First-principles data

With r2SCAN+rVV10, we obtain for HCl/bixbyite-Y₂O₃(111) (clean surface) (coverage 0.52 per nm², intact) (remark: at best metastable, as a reacted form is lower in r2SCAN+rVV10) a minimum Cl-Y distance between adsorbate Cl and surface Y of 3.26 angstrom and a largest Δr(Cl–H) upon adsorption of 0.009 angstrom.